| Crystal | Symmetry | Case | Functional | Remark | Result |
|---|---|---|---|---|---|
| triclinic C10H8Br2F2N2Pd | P-1 | under 1 GPa pressure | rVV10 | - | lattice constant a 4.358 Å; lattice constant b 7.617 Å; lattice constant c 9.015 Å; density 2.724 g/cm³; mean distance to the nearest neighbour 1.309 Å; shortest distance from F to its first shell of neighbours 2.003 Å |
| Ca2SeF2 | P-3m1 | - | r2SCAN | - | energy of formation -3.41 eV/atom |
| monoclinic Ba2LaTaO6 | C2/m | +1% [100] uniaxial strain | HSE06+BSE | doubtful | binding energy of the lowest direct exciton 0.611 eV; refractive index at 589 nm with excitons 2.187 |
| Cu5Zn4Tl | P4/mmm | - | HISS | - | density of states within about 0.2 eV of the Fermi level 0.198 states/eV per atom |
| tetragonal MgZr2Mo | P4/mmm | - | PET-MAD-S 1.6 (machine-learned potential) | - | bulk modulus 70 GPa |
| monoclinic TiSnSSe3 | Cm | -1% biaxial strain parallel to (100) | r²SCAN-L | - | calculated band gap 0.00 eV |
| tetragonal PdCuSn | P4/nmm | - | PBEsol | - | density 9.750 g/cm³; mean distance to the nearest neighbour 2.671 Å; lattice constant a 3.878 Å; lattice constant c 6.539 Å; mean distance from the Cu site to its 12 nearest neighbours 2.731 Å |
| tetragonal BaCuPSe4 | I-4 | - | r2SCAN | - | energy of formation -0.80 eV/atom |
| monoclinic Ge6Se5Te | C2/m | -0.5% [010] uniaxial strain | BEEF-vdW | - | calculated smallest direct gap 0.282 eV |
| tetragonal TiCoAgAl | I-4m2 | - | r2SCAN | - | density of states within about 0.2 eV of the Fermi level 0.853 states/eV per atom; mean Fermi velocity 2.446 10⁵ m/s |
| orthorhombic BaSrRhH5 | Imm2 | - | DD-PBE0 | - | calculated band gap 0.94 eV |
| orthorhombic PbHg3S2Se2 | Pmm2 | Amm2 site ordering | PBEsol | - | energy relative to the Fmm2 order 9.560 meV/atom; hole mass (harmonic mean over directions) 1.866 m_e |